DFT results

Q: What does r²SCAN+rVV10 give for Sr3CuAsTe2 [P63/mmc]?
A: The formation energy is -1.52 eV per atom.

Task: estimate the LDA result for Mo8Si15As [P4mm, No. 99].
Answer: volume 13.2 Å³ per atom